{"compound": "amorphous-phase Ti36Al54C10", "system": "prepared by the melt-quenching technique", "method": "GGA-PBEsol", "remark": "some light atoms bonded to each other; a learned potential made the glass", "shortest distance from C to the nearest C [Å]": 1.42, "shortest distance from C to the nearest Ti [Å]": 1.99, "shortest distance from C to the nearest Al [Å]": 1.95, "shortest distance from Ti to the nearest Ti [Å]": 2.54, "shortest distance from Ti to the nearest Al [Å]": 2.50, "shortest distance from Al to the nearest Al [Å]": 2.45}
{"compound": "Ga-O bond breaking by acid hydrolysis (H3O⁺, aqueous) in the GaF2(H2O)-OGa(OH)2(H2O) cluster model of Ga2O3", "system": "3 additional explicit water molecules, 1 M etchant, hydrolysis", "method": "PBE0-D3(BJ)/SMD//B3LYP-D4", "remark": "this method missed its lab check; includes the metal's uptake of water; the metal may hold too few waters; forms with a further bridge, which can be much lower, were left out", "Gibbs energy of the reactant complex relative to the separated reactants (25 °C) [kJ/mol]": -14.6, "Gibbs energy of the transition state relative to the separated reactants (Ga-O breaks, 25 °C) [kJ/mol]": 17.4, "Gibbs energy of the product complex relative to the separated reactants (25 °C) [kJ/mol]": -3.5}
{"compound": "TiN(001)/a-HfO2/TiN(001) stack with 5.2 extra O atoms per nm²", "system": "O atom (bonded to 5 Ti at 2.05 to 2.23 Å; 0.1 Å from the defect's centre; in the electrode's outer plane) at an N vacancy (in the electrode's outer plane) in a stack", "method": "LAK ΔSCF on r2SCAN geometries", "remark": "atoms' shifts narrowly missed their lab check; one small model of the interface; the stack has a lower, rebuilt form; atoms move off their sites; the oxide's binding energies are probably too high", "core-level O 1s binding energy (from the Fermi level, calibrated to one measured line) [eV]": 530.80}
{"compound": "AlHBr* → AlH* + Br* on Mo(110)", "method": "harmonic transition-state theory on r2SCAN+rVV10//rev-vdW-DF2", "remark": "the same calculation in rev-vdW-DF2 missed its lab check on barriers; no saddle, as the path falls straight to the products", "log10 of the backward rate constant in s⁻¹ (300 °C, per site at unit coverages)": 9.1}
{"compound": "orthorhombic WOI3", "space_group": "Pnnm, orthorhombic", "method": "RPBE//rev-vdW-DF2", "remark": "not checked against measurements; open d shells are described poorly without a U", "harmonic free energy of formation at 200 °C (from solid W and O2 gas at 1 bar and I2 gas at 1 bar) [eV/atom]": -0.276, "harmonic free energy of formation at 300 °C (from solid W and O2 gas at 1 bar and I2 gas at 1 bar) [eV/atom]": -0.212, "harmonic free energy of formation at 400 °C (from solid W and O2 gas at 1 bar and I2 gas at 1 bar) [eV/atom]": -0.148}
{"compound": "In-Ga-Zn oxide (amorphous, 2:1:3 metal atomic ratio)", "system": "Ga atom (with a share of the trapped electrons; neighbours O at 1.80, 1.88 and 1.91 Å; nearest metal In at 2.87 Å; 1.67 Å from the defect) at an O vacancy (charge 0; the missing O was bonded to 2 In, 1 Ga and 1 Zn; nearest metals Ga at 1.7 Å, In at 2.1 Å, In at 2.4 Å, Zn at 2.7 Å and Zn at 2.9 Å)", "method": "r2SCAN ΔSCF", "remark": "not checked against measurements; a learned potential made the glass; it may ionize in a larger cell", "core-level Ga 2p binding-energy shift (relative to its element's mean in the defect-free film) [eV]": -1.28}
{"compound": "*Ti(C2H5)(CH3)Cl2 → *Ti(C2H4)(CH3)Cl2 + *H on Al3Ti(110) (Al-terminated)", "method": "optB88-vdW//rev-vdW-DF2", "remark": "the same calculation in rev-vdW-DF2 missed its lab check; further bonds break past the saddle", "activation barrier from the adsorbed reactant [eV]": 1.07}
{"compound": "clean (111) surface of iridium", "system": "intact adsorbed (1,3-cyclohexadiene)(methylcyclopentadienyl)iridium, adsorbate coverage of 0.98 per nm²", "method": "r2SCAN on r2SCAN+rVV10 geometries", "remark": "partly dissociated, with a bond stretched by over 18%", "work function with the adsorbate [eV]": 3.45}
{"compound": "T-phase (P42/nmc) HfO2 (100) film with 8 layers of metal ions and vacuum on both sides", "system": "clean surfaces, biaxial strain ε = +3%, indices of the 3.6 × 3.6 × 5.2 Å bulk cell", "method": "r2SCAN+rVV10", "remark": "not checked against measurements; the film left that phase as it relaxed, and what it became depends on the search", "effective coordination number in cation layer 1 (counted from the surface, mean of both faces)": 5.4, "effective coordination number in cation layer 2 (counted from the surface, mean of both faces)": 6.2, "effective coordination number in cation layer 3 (counted from the surface, mean of both faces)": 6.0, "effective coordination number in cation layer 4 (counted from the surface, mean of both faces)": 6.1}
{"compound": "α-cristobalite SiO2(101) with 4.9 Si-H per nm²", "system": "etch step (*O)3SiH + HF(g) + H2O(g) → (*O)3SiF + H2(g) + H2O(g) (HF replacing H, with H2O as the proton's relay), 1.63 nm² cell", "method": "RPBE//r2SCAN+rVV10", "remark": "r2SCAN+rVV10 missed its lab check on barriers", "activation barrier (from the adsorbed state) [eV]": 1.35, "transition-state energy (relative to the separated reactants) [eV]": 1.10, "reverse barrier (from the adsorbed products) [eV]": 2.34}
{"compound": "a-InGaZnO4 at a low density of 5.53 g/cm³", "system": "O atom (bonded to 2 In and 1 Zn at 1.91 to 2.19 Å), quenched sample no. 6, free of defects", "method": "r²SCAN", "remark": "such values missed their lab check; a learned potential made the glass; the sign means little, as η is near 1", "quadrupole coupling C_Q of ¹⁷O [MHz]": 2.01, "field-gradient asymmetry η": 0.93}
{"compound": "In-Ga-Zn oxide (amorphous, 3:1:2 metal atomic ratio)", "system": "O atom (neighbours Ga at 1.84 Å (which has 4 O), Zn at 1.95 Å (5 O), Zn at 2.04 Å (4 O), In at 2.15 Å (6 O)), defect-free, quenched sample 2, rearranged to a lower-energy structure, broadened by 1 eV, energy axis aligned to the experimental ZnO peak", "method": "LAK with a full core hole on r2SCAN geometries", "remark": "such values missed their lab check; a learned potential made the glass", "onset of the O K-edge absorption (where the cross-section reaches 0.25 Mb) [eV]": 532.59, "centroid of the O K-edge absorption (over 528 to 548 eV) [eV]": 539.01, "peak energy of the O K-edge absorption (1st of 3 peaks) [eV]": 534.8, "peak energy of the O K-edge absorption (2nd of 3 peaks) [eV]": 539.0, "peak energy of the O K-edge absorption (3rd of 3 peaks) [eV]": 544.4}